Relaxed structures from a DFT study of the reaction O-H* + O-GeCl3* → (O)2GeCl2* + HCl (later ligand exchange; following O-H* + GeCl4 → O-GeCl3* + HCl; the grafted Ge is bonded to one O of the surface) on amorphous SiO2 with 4.1 OH per nm²

They can include metastable forms and reference structures, such as a clean host or a free molecule. Learned potentials proposed many of the starting structures, and made any amorphous part.

A slab (Cl3GeH11O60Si29), relaxed in r2SCAN+rVV10 with the first 34 atoms held:
104
Lattice="12.0481 0 0 -0.1842 12.0409 0 0 0 25" pbc="T T F"
H 6.495 8.504 6
H 1.397 2.37 6.221
H 5.891 4.253 6.189
H 11.44 11.547 6.235
O 0.269 11.591 6.618
O 0.771 2.226 6.933
O 8.161 3.645 7.092
H 10.633 4.226 7.212
Si 6.606 3.958 7.436
Si 6.571 8.685 7.449
Si 0.771 0.764 7.654
O 7.192 10.182 7.744
H 2.94 4.14 7.884
Si 9.444 3.98 8.027
O 5.941 2.668 8.148
O 7.549 7.546 8.092
O 5.076 8.57 8.086
O 2.237 0.405 8.21
O 6.488 5.182 8.481
O 9.145 0.083 8.704
O 11.695 0.874 8.784
O 9.067 5.368 8.81
O 3.884 10.753 8.875
O 9.703 2.679 8.951
Si 7.654 6.183 8.968
Si 7.948 10.878 9.001
Si 3.326 0.06 9.347
Si 10.2 1.178 9.301
Si 4.285 9.267 9.312
O 8.806 9.659 9.647
O 2.968 8.441 9.835
O 6.863 11.426 10.101
O 5.329 9.28 10.562
O 2.308 11.819 10.685
Si 3.006 4.29 9.331
O 2.988 5.885 9.475
O 4.471 1.166 9.662
Si 5.364 2.519 9.669
O 4.38 3.75 9.986
O 1.802 3.568 10.146
O 7.33 6.407 10.543
Si 2.841 7.024 10.578
O 6.53 2.645 10.806
O 10.358 1.089 10.901
Si 9.195 9.472 11.216
O 1.398 6.811 11.292
O 10.693 9.969 11.479
O 11.737 3.262 11.57
O 4.125 7.034 11.582
Si 1.304 3.301 11.667
O 8.996 7.96 11.726
Si 7.112 11.499 11.706
O 9.062 3.186 11.764
Si 10.459 2.347 11.923
Si 4.955 8.405 11.91
O 7.974 0.875 12.002
Si 7.625 2.446 11.99
Si 7.65 7.084 11.97
Si 2.009 0.28 12.14
O 8.183 10.369 12.101
O 1.959 1.912 12.227
O 0.332 11.779 12.343
O 6.403 8.003 12.479
O 1.704 4.576 12.618
Si 1.173 6.115 12.745
O 5.871 11.366 12.74
Si 11.456 10.544 12.78
O 3.976 9.267 12.858
O 7.912 6.078 13.21
O 11.703 6.131 13.34
O 0.285 9.295 13.312
O 2.749 11.617 13.273
O 10.709 1.798 13.415
O 7.174 2.767 13.513
O 1.964 7.139 13.743
O 10.406 11.168 13.86
Si 3.365 10.279 13.964
Si 1.179 8.44 14.365
Si 5.931 11.351 14.392
Si 10.315 0.625 14.459
O 8.732 0.818 14.732
Si 8.149 6.578 14.749
Si 7.452 1.841 14.845
Si 11.215 6.561 14.849
O 9.698 7.058 14.825
H 8.026 10.696 14.759
O 2.293 9.479 14.891
O 7.13 10.372 14.905
O 4.562 10.719 14.939
O 6.213 0.806 14.967
H 7.16 8.652 15.069
O 7.156 7.703 15.295
O 0.122 7.77 15.403
Cl 1.69 3.267 15.719
O 11.2 0.696 15.8
O 7.888 5.329 15.776
O 11.305 5.271 15.828
H 7.762 3.706 15.977
O 7.604 2.753 16.142
H 11.072 1.411 16.432
H 7.384 5.622 16.542
Ge 0.362 4.438 16.866
Cl 11.191 3.174 18.063
Cl 1.423 5.79 18.087

A slab (Cl3GeH11O60Si29), relaxed in r2SCAN+rVV10 with the first 34 atoms held:
104
Lattice="12.0481 0 0 -0.1842 12.0409 0 0 0 25" pbc="T T F"
H 6.495 8.504 6
H 1.397 2.37 6.221
H 5.891 4.253 6.189
H 11.44 11.547 6.235
O 0.269 11.591 6.618
O 0.771 2.226 6.933
O 8.161 3.645 7.092
H 10.633 4.226 7.212
Si 6.606 3.958 7.436
Si 6.571 8.685 7.449
Si 0.771 0.764 7.654
O 7.192 10.182 7.744
H 2.94 4.14 7.884
Si 9.444 3.98 8.027
O 5.941 2.668 8.148
O 7.549 7.546 8.092
O 5.076 8.57 8.086
O 2.237 0.405 8.21
O 6.488 5.182 8.481
O 9.145 0.083 8.704
O 11.695 0.874 8.784
O 9.067 5.368 8.81
O 3.884 10.753 8.875
O 9.703 2.679 8.951
Si 7.654 6.183 8.968
Si 7.948 10.878 9.001
Si 3.326 0.06 9.347
Si 10.2 1.178 9.301
Si 4.285 9.267 9.312
O 8.806 9.659 9.647
O 2.968 8.441 9.835
O 6.863 11.426 10.101
O 5.329 9.28 10.562
O 2.308 11.819 10.685
Si 3.007 4.288 9.332
O 2.982 5.883 9.476
O 4.471 1.166 9.661
Si 5.366 2.517 9.671
O 4.382 3.749 9.986
O 1.802 3.564 10.146
O 7.318 6.418 10.536
Si 2.842 7.024 10.578
O 6.529 2.627 10.813
O 10.351 1.09 10.902
Si 9.203 9.469 11.211
O 1.401 6.814 11.299
O 10.698 9.974 11.481
O 11.731 3.266 11.569
O 4.132 7.028 11.576
Si 1.299 3.301 11.666
O 9 7.957 11.714
Si 7.112 11.486 11.705
O 9.049 3.174 11.784
Si 10.454 2.347 11.928
Si 4.958 8.402 11.909
O 7.961 0.861 12.039
Si 7.611 2.434 12.013
Si 7.651 7.085 11.963
Si 2.015 0.279 12.144
O 8.191 10.363 12.098
O 1.954 1.912 12.227
O 0.341 11.773 12.37
O 6.405 8.001 12.488
O 1.705 4.578 12.616
O 5.872 11.31 12.728
Si 1.185 6.119 12.754
O 3.961 9.256 12.845
Si 11.438 10.555 12.794
O 7.931 6.053 13.17
O 0.251 9.298 13.341
O 2.774 11.626 13.271
O 10.722 1.801 13.417
O 11.722 6.123 13.371
O 7.139 2.76 13.527
O 1.969 7.157 13.742
O 10.362 11.189 13.848
Si 3.378 10.279 13.957
Si 1.187 8.458 14.368
Si 5.963 11.274 14.38
Si 10.31 0.647 14.476
H 8.04 10.443 14.558
Si 8.228 6.479 14.722
O 9.704 7.184 14.743
O 8.759 0.933 14.819
Si 11.202 6.631 14.84
O 6.236 0.728 14.946
Si 7.398 1.846 14.874
O 2.292 9.502 14.886
O 7.144 10.262 14.866
O 4.585 10.668 14.937
H 7.044 8.377 15.128
O 7.117 7.436 15.358
O 0.15 7.781 15.426
O 8.321 5.13 15.632
Cl 1.563 3.38 15.694
O 11.254 0.671 15.781
O 11.161 5.364 15.878
H 9.201 4.974 16.001
H 7.52 3.701 16.06
O 7.339 2.751 16.187
H 11.158 1.37 16.434
Ge 0.24 4.496 16.89
Cl 11.025 3.195 18.002
Cl 1.275 5.804 18.166

A slab (Cl3GeH11O60Si29), relaxed in r2SCAN+rVV10 with the first 34 atoms held:
104
Lattice="12.0481 0 0 -0.1842 12.0409 0 0 0 25" pbc="T T F"
H 6.495 8.504 6
H 1.397 2.37 6.221
H 5.891 4.253 6.189
H 11.44 11.547 6.236
O 0.269 11.59 6.618
O 0.771 2.226 6.933
O 8.161 3.645 7.092
H 10.634 4.226 7.212
Si 6.606 3.958 7.436
Si 6.571 8.685 7.449
Si 0.771 0.764 7.654
O 7.192 10.182 7.744
H 2.94 4.14 7.884
Si 9.444 3.98 8.027
O 5.941 2.668 8.148
O 7.549 7.546 8.092
O 5.076 8.57 8.086
O 2.237 0.405 8.21
O 6.488 5.182 8.481
O 9.145 0.083 8.704
O 11.695 0.874 8.784
O 9.067 5.368 8.81
O 3.884 10.753 8.875
O 9.703 2.679 8.951
Si 7.654 6.183 8.968
Si 7.948 10.878 9
Si 3.326 0.06 9.346
Si 10.2 1.178 9.301
Si 4.285 9.267 9.312
O 8.806 9.659 9.647
O 2.968 8.441 9.835
O 6.863 11.426 10.101
O 5.329 9.28 10.562
O 2.308 11.819 10.685
Si 3.009 4.295 9.331
O 3.003 5.891 9.46
O 4.473 1.165 9.661
Si 5.362 2.518 9.669
O 4.384 3.751 9.987
O 1.808 3.582 10.155
O 7.314 6.424 10.531
Si 2.847 7.02 10.576
O 6.52 2.626 10.824
O 10.329 1.083 10.903
Si 9.208 9.468 11.211
O 1.409 6.785 11.288
O 11.732 3.253 11.548
O 10.698 9.98 11.487
O 4.14 7.024 11.57
Si 1.301 3.305 11.673
O 8.998 7.96 11.71
Si 7.107 11.477 11.702
O 9.042 3.171 11.769
Si 10.452 2.35 11.915
Si 4.958 8.399 11.91
Si 7.609 2.442 12.011
Si 7.651 7.085 11.96
Si 2.012 0.276 12.144
O 7.923 0.86 12.087
O 8.202 10.374 12.1
O 1.955 1.91 12.222
O 0.332 11.782 12.367
O 6.408 8.006 12.49
O 1.688 4.567 12.641
O 5.859 11.266 12.709
Si 1.171 6.117 12.757
O 3.959 9.247 12.85
Si 11.444 10.553 12.801
O 7.93 6.038 13.148
O 11.709 6.152 13.347
O 0.257 9.306 13.347
O 2.763 11.612 13.27
O 10.704 1.809 13.406
O 7.172 2.784 13.549
O 1.972 7.161 13.724
O 10.37 11.196 13.861
Si 3.357 10.26 13.96
Si 1.17 8.435 14.377
Si 5.952 11.228 14.354
Si 10.351 0.656 14.479
H 8.02 10.355 14.478
Si 8.25 6.436 14.71
O 9.699 7.173 14.735
Si 7.418 1.796 14.824
O 6.25 0.701 14.888
O 8.804 0.957 14.887
Si 11.194 6.577 14.862
O 2.281 9.485 14.893
O 7.141 10.241 14.86
O 4.572 10.663 14.936
H 7.026 8.295 15.153
O 7.109 7.355 15.367
O 0.139 7.756 15.421
O 8.459 5.09 15.582
H 7.773 4.415 15.667
O 11.32 0.715 15.763
O 11.255 5.307 15.855
H 10.386 4.923 16.041
O 7.305 2.743 16.15
H 11.286 1.483 16.338
Ge 7.805 2.402 17.796
Cl 9.85 2.953 17.992
Cl 7.567 0.351 18.209
Cl 6.627 3.611 19.043

A slab (Cl3GeH11O60Si29), relaxed in r2SCAN+rVV10 with the first 34 atoms held:
104
Lattice="12.0481 0 0 -0.1842 12.0409 0 0 0 25" pbc="T T F"
H 6.495 8.504 6
H 1.397 2.37 6.221
H 5.891 4.253 6.189
H 11.44 11.547 6.235
O 0.269 11.591 6.618
O 0.771 2.226 6.933
O 8.161 3.645 7.092
H 10.633 4.226 7.212
Si 6.606 3.958 7.436
Si 6.571 8.685 7.449
Si 0.771 0.764 7.654
O 7.192 10.182 7.744
H 2.94 4.14 7.884
Si 9.444 3.98 8.027
O 5.941 2.668 8.148
O 7.549 7.546 8.092
O 5.076 8.57 8.086
O 2.237 0.405 8.21
O 6.488 5.182 8.481
O 9.145 0.083 8.704
O 11.695 0.874 8.784
O 9.067 5.368 8.81
O 3.884 10.753 8.875
O 9.703 2.679 8.951
Si 7.654 6.183 8.968
Si 7.948 10.878 9.001
Si 3.326 0.06 9.347
Si 10.2 1.178 9.301
Si 4.285 9.267 9.312
O 8.806 9.659 9.647
O 2.968 8.441 9.835
O 6.863 11.426 10.101
O 5.329 9.28 10.562
O 2.308 11.819 10.685
Si 3.019 4.286 9.325
O 3.018 5.883 9.456
O 4.471 1.164 9.66
Si 5.365 2.514 9.666
O 4.388 3.747 9.991
O 1.813 3.555 10.126
O 7.329 6.414 10.54
Si 2.853 7.017 10.561
O 6.534 2.63 10.796
O 10.361 1.099 10.901
O 1.401 6.783 11.248
Si 9.174 9.49 11.223
O 10.65 10.032 11.509
Si 1.322 3.289 11.649
O 11.754 3.272 11.552
O 4.127 7.031 11.576
O 9.06 3.202 11.714
O 9.012 7.968 11.698
Si 7.09 11.508 11.712
Si 10.46 2.377 11.898
Si 4.969 8.393 11.916
O 7.975 0.876 12.022
Si 7.636 2.452 11.971
Si 7.685 7.08 11.965
Si 1.989 0.267 12.135
O 8.129 10.35 12.107
O 1.962 1.9 12.218
O 0.305 11.795 12.353
O 6.405 7.948 12.508
O 1.763 4.558 12.591
Si 1.183 6.083 12.696
O 5.835 11.406 12.738
Si 11.405 10.588 12.821
O 4.006 9.249 12.886
O 8.041 6.051 13.159
O 11.718 6.027 13.284
O 2.708 11.574 13.26
O 10.672 1.865 13.406
O 0.191 9.316 13.367
O 7.193 2.815 13.486
O 1.92 7.143 13.701
O 10.375 11.247 13.901
Si 3.329 10.25 13.968
Cl 4.583 4.848 14.362
Si 1.094 8.407 14.358
Si 5.875 11.41 14.394
Si 10.301 0.714 14.476
Si 8.387 6.497 14.695
O 8.725 0.915 14.803
Si 7.425 1.915 14.838
H 7.619 8.7 14.829
O 6.186 0.877 14.947
Si 11.442 6.2 14.902
O 8.366 8.083 14.897
O 2.243 9.433 14.872
O 7.063 10.441 14.937
O 4.5 10.775 14.939
H 7.952 10.813 14.914
O 9.865 6.027 15.128
O 0.043 7.651 15.356
O 0.084 5.001 15.749
O 7.356 5.666 15.672
O 11.232 0.843 15.787
Ge 5.628 5.805 15.929
H 7.641 3.828 15.987
Cl 5.087 7.847 16.003
O 7.513 2.878 16.116
H 0.978 5.13 16.071
H 11.283 1.695 16.227
Cl 5.2 4.88 17.771

A slab (Cl2GeH10O60Si29), relaxed in r2SCAN+rVV10 with the first 34 atoms held:
102
Lattice="12.0481 0 0 -0.1842 12.0409 0 0 0 25" pbc="T T F"
H 6.495 8.504 6
H 1.397 2.37 6.221
H 5.891 4.253 6.189
H 11.44 11.547 6.235
O 0.269 11.591 6.618
O 0.771 2.226 6.933
O 8.161 3.645 7.092
H 10.633 4.226 7.212
Si 6.606 3.958 7.436
Si 6.571 8.685 7.449
Si 0.771 0.764 7.654
O 7.192 10.182 7.744
H 2.94 4.14 7.884
Si 9.444 3.98 8.027
O 5.941 2.668 8.148
O 7.549 7.546 8.092
O 5.076 8.57 8.086
O 2.237 0.405 8.21
O 6.488 5.182 8.481
O 9.145 0.083 8.704
O 11.695 0.874 8.784
O 9.067 5.368 8.81
O 3.884 10.753 8.875
O 9.703 2.679 8.951
Si 7.654 6.183 8.968
Si 7.948 10.878 9.001
Si 3.326 0.06 9.347
Si 10.2 1.178 9.301
Si 4.285 9.267 9.312
O 8.806 9.659 9.647
O 2.968 8.441 9.835
O 6.863 11.426 10.101
O 5.329 9.28 10.562
O 2.308 11.819 10.685
Si 3.013 4.293 9.331
O 3.002 5.889 9.46
O 4.471 1.166 9.661
Si 5.365 2.517 9.671
O 4.389 3.753 9.986
O 1.814 3.576 10.155
O 7.317 6.416 10.535
Si 2.846 7.019 10.574
O 6.521 2.623 10.826
O 10.339 1.087 10.902
Si 9.206 9.473 11.212
O 1.408 6.782 11.286
O 11.734 3.264 11.545
O 10.695 9.979 11.501
O 4.137 7.024 11.57
Si 1.303 3.301 11.671
O 8.998 7.961 11.708
Si 7.107 11.485 11.702
O 9.044 3.178 11.761
Si 10.453 2.358 11.91
Si 4.954 8.401 11.908
Si 7.614 2.44 12.014
Si 7.648 7.093 11.957
Si 2.011 0.27 12.147
O 7.942 0.861 12.07
O 8.194 10.371 12.1
O 1.947 1.904 12.225
O 0.336 11.767 12.378
O 6.405 8.011 12.482
O 1.7 4.562 12.64
O 5.856 11.292 12.708
Si 1.179 6.11 12.754
O 3.958 9.248 12.848
Si 11.438 10.549 12.819
O 7.928 6.075 13.175
O 2.765 11.61 13.273
O 10.706 1.821 13.401
O 11.718 6.131 13.353
O 0.235 9.294 13.377
O 7.187 2.776 13.55
O 1.976 7.158 13.72
O 10.365 11.2 13.874
Si 3.362 10.26 13.963
Si 1.173 8.425 14.386
Si 5.95 11.26 14.355
Si 10.349 0.67 14.476
H 8.035 10.437 14.476
Si 8.223 6.546 14.715
O 9.715 7.176 14.749
O 7.157 10.28 14.845
O 6.248 0.722 14.901
O 8.802 0.945 14.874
Si 7.43 1.813 14.858
Si 11.201 6.557 14.86
O 2.285 9.478 14.894
O 4.579 10.666 14.933
H 7.083 8.486 15.136
O 7.135 7.537 15.34
Cl 5.064 4.793 15.437
O 0.158 7.717 15.433
O 8.244 5.211 15.65
O 11.339 0.749 15.746
O 11.213 5.262 15.83
H 10.34 4.972 16.118
H 11.503 1.598 16.16
O 7.352 2.706 16.198
Ge 6.902 4.374 16.387
Cl 6.832 4.798 18.443

A slab (Cl2GeH10O60Si29), relaxed in r2SCAN+rVV10 with the first 34 atoms held:
102
Lattice="12.0481 0 0 -0.1842 12.0409 0 0 0 25" pbc="T T F"
H 6.495 8.504 6
H 1.397 2.37 6.221
H 5.891 4.253 6.189
H 11.44 11.547 6.235
O 0.269 11.591 6.618
O 0.771 2.226 6.933
O 8.161 3.645 7.092
H 10.633 4.226 7.212
Si 6.606 3.958 7.436
Si 6.571 8.685 7.449
Si 0.771 0.764 7.654
O 7.192 10.182 7.744
H 2.94 4.14 7.884
Si 9.444 3.98 8.027
O 5.941 2.668 8.148
O 7.549 7.546 8.092
O 5.076 8.57 8.086
O 2.237 0.405 8.21
O 6.488 5.182 8.481
O 9.145 0.083 8.704
O 11.695 0.874 8.784
O 9.067 5.368 8.81
O 3.884 10.753 8.875
O 9.703 2.679 8.951
Si 7.654 6.183 8.968
Si 7.948 10.878 9.001
Si 3.326 0.06 9.347
Si 10.2 1.178 9.301
Si 4.285 9.267 9.312
O 8.806 9.659 9.647
O 2.968 8.441 9.835
O 6.863 11.426 10.101
O 5.329 9.28 10.562
O 2.308 11.819 10.685
Si 3.03 4.29 9.323
O 3.038 5.887 9.444
O 4.47 1.163 9.658
Si 5.363 2.51 9.658
O 4.397 3.747 9.992
O 1.826 3.564 10.131
O 7.335 6.405 10.543
Si 2.857 7.013 10.554
O 6.549 2.606 10.767
O 10.362 1.104 10.903
O 1.4 6.768 11.225
Si 9.17 9.487 11.227
O 11.763 3.283 11.534
O 10.633 10.052 11.54
O 4.127 7.027 11.575
O 9.06 3.205 11.696
Si 1.333 3.296 11.653
O 9.016 7.962 11.691
Si 7.087 11.507 11.708
Si 7.641 2.449 11.945
Si 10.468 2.395 11.886
Si 4.975 8.386 11.915
Si 7.692 7.067 11.972
Si 1.989 0.265 12.14
O 7.977 0.871 12.05
O 8.114 10.341 12.108
O 1.964 1.9 12.218
O 0.3 11.807 12.382
O 6.411 7.941 12.502
O 1.767 4.565 12.599
Si 1.18 6.091 12.684
O 5.822 11.404 12.717
O 4.019 9.239 12.894
Si 11.367 10.628 12.857
O 8.048 6.04 13.169
O 11.717 6.032 13.276
O 2.716 11.566 13.257
O 10.677 1.911 13.402
O 7.157 2.845 13.438
O 0.137 9.362 13.442
O 1.905 7.179 13.666
O 10.31 11.321 13.904
Si 3.339 10.244 13.971
Si 1.082 8.422 14.366
Si 5.88 11.407 14.37
Si 10.29 0.794 14.497
Si 8.396 6.518 14.701
H 7.996 10.716 14.689
Si 7.368 1.971 14.803
O 8.428 8.12 14.816
H 7.643 8.687 14.847
O 6.176 0.886 14.897
O 8.74 1.101 14.89
Cl 4.63 4.456 14.919
Si 11.45 6.193 14.898
O 2.25 9.432 14.873
O 7.09 10.467 14.908
O 4.519 10.766 14.937
O 9.877 6.031 15.123
O 0.062 7.634 15.37
O 0.103 4.984 15.725
O 7.327 5.872 15.728
O 11.256 0.887 15.785
O 7.291 3.031 16.022
Ge 6.361 4.507 16.146
H 0.978 5.138 16.087
H 11.344 1.734 16.228
Cl 5.806 4.719 18.165

A slab (Cl2GeH10O60Si29), relaxed in r2SCAN+rVV10 with the first 34 atoms held:
102
Lattice="12.0481 0 0 -0.1842 12.0409 0 0 0 25" pbc="T T F"
H 6.495 8.504 6
H 1.397 2.37 6.221
H 5.891 4.253 6.189
H 11.44 11.547 6.235
O 0.269 11.591 6.618
O 0.771 2.226 6.933
O 8.161 3.645 7.092
H 10.633 4.226 7.212
Si 6.606 3.958 7.436
Si 6.571 8.685 7.449
Si 0.771 0.764 7.654
O 7.192 10.182 7.744
H 2.94 4.14 7.884
Si 9.444 3.98 8.027
O 5.941 2.668 8.148
O 7.549 7.546 8.092
O 5.076 8.57 8.086
O 2.237 0.405 8.21
O 6.488 5.182 8.481
O 9.145 0.083 8.704
O 11.695 0.874 8.784
O 9.067 5.368 8.81
O 3.884 10.753 8.875
O 9.703 2.679 8.951
Si 7.654 6.183 8.968
Si 7.948 10.878 9.001
Si 3.326 0.06 9.347
Si 10.2 1.178 9.301
Si 4.285 9.267 9.312
O 8.806 9.659 9.647
O 2.968 8.441 9.835
O 6.863 11.426 10.101
O 5.329 9.28 10.562
O 2.308 11.819 10.685
Si 3.019 4.287 9.324
O 3.016 5.883 9.453
O 4.471 1.164 9.661
Si 5.364 2.515 9.664
O 4.389 3.749 9.988
O 1.816 3.553 10.128
O 7.33 6.417 10.537
Si 2.854 7.016 10.56
O 6.533 2.629 10.795
O 10.353 1.099 10.902
O 1.401 6.78 11.246
Si 9.176 9.492 11.222
O 11.754 3.269 11.543
O 10.65 10.037 11.513
O 4.13 7.028 11.573
O 9.055 3.2 11.724
Si 1.323 3.286 11.651
O 9.019 7.97 11.693
Si 7.087 11.507 11.712
Si 10.459 2.38 11.896
Si 4.978 8.386 11.915
O 7.964 0.877 12.036
Si 7.629 2.454 11.974
Si 7.696 7.074 11.963
Si 1.991 0.262 12.138
O 8.131 10.353 12.107
O 1.961 1.895 12.221
O 0.305 11.795 12.362
O 6.415 7.944 12.503
O 1.758 4.554 12.595
Si 1.176 6.079 12.693
O 5.833 11.398 12.736
Si 11.402 10.59 12.828
O 4.019 9.235 12.897
O 8.067 6.03 13.133
O 11.709 6.026 13.276
O 2.709 11.558 13.259
O 10.68 1.87 13.403
O 0.183 9.319 13.379
O 7.172 2.82 13.49
O 1.913 7.137 13.698
O 10.367 11.254 13.906
Si 3.332 10.236 13.973
Si 1.088 8.399 14.361
Si 5.875 11.395 14.392
Si 10.31 0.725 14.477
Si 8.369 6.452 14.685
O 8.737 0.947 14.814
Si 7.42 1.907 14.825
H 7.576 8.626 14.845
H 7.967 10.726 14.823
O 6.185 0.869 14.94
Si 11.432 6.191 14.896
O 8.348 8.043 14.89
O 2.246 9.417 14.874
O 7.058 10.423 14.933
O 4.503 10.764 14.944
O 9.859 6.004 15.128
O 0.034 7.641 15.355
O 7.264 5.677 15.582
O 0.088 4.992 15.736
O 11.245 0.859 15.784
O 7.537 2.873 16.105
H 0.982 5.133 16.051
H 11.359 1.731 16.171
Ge 7.062 4.417 16.741
Cl 5.013 4.356 17.248
Cl 8.261 4.76 18.44

A slab (Cl2GeH10O60Si29), relaxed in r2SCAN+rVV10 with the first 34 atoms held:
102
Lattice="12.0481 0 0 -0.1842 12.0409 0 0 0 25" pbc="T T F"
H 6.495 8.504 6
H 1.397 2.37 6.221
H 5.891 4.253 6.189
H 11.44 11.547 6.236
O 0.269 11.59 6.618
O 0.771 2.226 6.933
O 8.161 3.645 7.092
H 10.634 4.226 7.212
Si 6.606 3.958 7.436
Si 6.571 8.685 7.449
Si 0.771 0.764 7.654
O 7.192 10.182 7.744
H 2.94 4.14 7.884
Si 9.444 3.98 8.027
O 5.941 2.668 8.148
O 7.549 7.546 8.092
O 5.076 8.57 8.086
O 2.237 0.405 8.21
O 6.488 5.182 8.481
O 9.145 0.083 8.704
O 11.695 0.874 8.784
O 9.067 5.368 8.81
O 3.884 10.753 8.875
O 9.703 2.679 8.951
Si 7.654 6.183 8.968
Si 7.948 10.878 9
Si 3.326 0.06 9.346
Si 10.2 1.178 9.301
Si 4.285 9.267 9.312
O 8.806 9.659 9.647
O 2.968 8.441 9.835
O 6.863 11.426 10.101
O 5.329 9.28 10.562
O 2.308 11.819 10.685
Si 3.012 4.294 9.33
O 3.002 5.89 9.459
O 4.472 1.166 9.661
Si 5.365 2.517 9.671
O 4.387 3.752 9.986
O 1.812 3.578 10.155
O 7.318 6.417 10.535
Si 2.847 7.019 10.574
O 6.521 2.626 10.826
O 10.339 1.087 10.903
Si 9.206 9.473 11.212
O 1.409 6.782 11.287
O 11.734 3.262 11.548
O 10.697 9.979 11.499
O 4.138 7.024 11.57
Si 1.304 3.301 11.672
O 8.999 7.961 11.707
Si 7.108 11.484 11.703
O 9.044 3.179 11.758
Si 10.453 2.358 11.91
Si 4.955 8.4 11.908
Si 7.614 2.441 12.013
Si 7.649 7.094 11.957
Si 2.011 0.271 12.146
O 7.94 0.862 12.069
O 8.197 10.373 12.099
O 1.949 1.904 12.224
O 0.336 11.77 12.376
O 6.406 8.011 12.483
O 1.7 4.562 12.641
O 5.858 11.289 12.711
Si 1.18 6.11 12.754
O 3.957 9.248 12.848
Si 11.441 10.549 12.816
O 7.928 6.075 13.175
O 2.764 11.61 13.273
O 10.701 1.821 13.403
O 11.718 6.132 13.353
O 0.241 9.294 13.371
O 7.192 2.779 13.55
O 1.977 7.156 13.722
O 10.371 11.199 13.876
Si 3.361 10.26 13.963
Si 1.175 8.426 14.385
Si 5.948 11.264 14.358
Si 10.348 0.668 14.475
H 8.047 10.485 14.567
Si 8.223 6.547 14.715
O 9.715 7.176 14.75
O 6.243 0.729 14.898
O 8.797 0.932 14.87
Si 7.431 1.812 14.856
Si 11.201 6.558 14.86
O 2.285 9.478 14.894
O 7.15 10.286 14.862
O 4.578 10.667 14.932
H 7.084 8.488 15.131
O 7.135 7.539 15.34
Cl 5.066 4.783 15.447
O 0.156 7.721 15.431
O 11.332 0.748 15.75
O 8.245 5.213 15.652
O 11.217 5.264 15.83
H 10.347 4.98 16.131
H 11.457 1.588 16.196
O 7.366 2.704 16.198
Ge 6.908 4.37 16.392
Cl 6.845 4.789 18.449

A slab (Cl2GeH10O60Si29), relaxed in r2SCAN+rVV10 with the first 34 atoms held:
102
Lattice="12.0481 0 0 -0.1842 12.0409 0 0 0 25" pbc="T T F"
H 6.495 8.504 6
H 1.397 2.37 6.221
H 5.891 4.253 6.189
H 11.44 11.547 6.236
O 0.269 11.59 6.618
O 0.771 2.226 6.933
O 8.161 3.645 7.092
H 10.634 4.226 7.212
Si 6.606 3.958 7.436
Si 6.571 8.685 7.449
Si 0.771 0.764 7.654
O 7.192 10.182 7.744
H 2.94 4.14 7.884
Si 9.444 3.98 8.027
O 5.941 2.668 8.148
O 7.549 7.546 8.092
O 5.076 8.57 8.086
O 2.237 0.405 8.21
O 6.488 5.182 8.481
O 9.145 0.083 8.704
O 11.695 0.874 8.784
O 9.067 5.368 8.81
O 3.884 10.753 8.875
O 9.703 2.679 8.951
Si 7.654 6.183 8.968
Si 7.948 10.878 9
Si 3.326 0.06 9.346
Si 10.2 1.178 9.301
Si 4.285 9.267 9.312
O 8.806 9.659 9.647
O 2.968 8.441 9.835
O 6.863 11.426 10.101
O 5.329 9.28 10.562
O 2.308 11.819 10.685
Si 3.006 4.292 9.331
O 2.99 5.889 9.459
O 4.471 1.167 9.66
Si 5.362 2.519 9.669
O 4.381 3.752 9.985
O 1.804 3.582 10.157
O 7.309 6.418 10.534
Si 2.837 7.019 10.572
O 6.526 2.635 10.811
O 10.331 1.081 10.903
Si 9.214 9.479 11.21
O 1.4 6.789 11.29
O 10.708 9.97 11.497
O 11.73 3.256 11.558
O 4.129 7.022 11.569
Si 1.299 3.302 11.675
O 8.995 7.962 11.704
Si 7.106 11.471 11.714
O 9.046 3.168 11.768
Si 10.453 2.342 11.924
Si 7.648 7.1 11.947
Si 4.942 8.403 11.901
Si 7.606 2.446 12.008
Si 2.013 0.275 12.145
O 7.907 0.864 12.092
O 8.204 10.37 12.086
O 1.955 1.909 12.222
O 0.342 11.768 12.371
O 6.384 7.984 12.497
O 1.697 4.569 12.641
O 5.868 11.235 12.728
Si 1.18 6.116 12.759
Si 11.43 10.563 12.82
O 3.951 9.238 12.854
O 7.94 6.072 13.165
O 2.775 11.62 13.268
O 10.71 1.804 13.411
O 11.724 6.136 13.376
O 0.232 9.306 13.385
O 7.155 2.829 13.527
O 1.979 7.168 13.722
O 10.362 11.219 13.859
Si 3.372 10.276 13.96
Si 1.18 8.446 14.384
Si 5.977 11.264 14.384
Si 10.302 0.663 14.49
Si 8.274 6.544 14.685
O 6.208 0.762 14.847
Si 7.38 1.854 14.832
O 9.742 7.185 14.778
O 8.785 1.065 14.897
Si 11.234 6.57 14.888
O 2.295 9.492 14.892
O 4.587 10.661 14.934
H 6.315 7.552 14.994
H 7.335 9.537 14.986
O 7.259 10.503 14.961
O 7.243 7.696 15.21
Cl 5.101 5.033 15.33
O 0.183 7.735 15.449
O 8.249 5.247 15.666
O 11.269 0.708 15.782
O 11.255 5.29 15.874
O 7.221 2.755 16.174
H 10.392 4.972 16.159
H 11.23 1.466 16.366
Ge 6.865 4.431 16.355
Cl 6.723 4.873 18.402
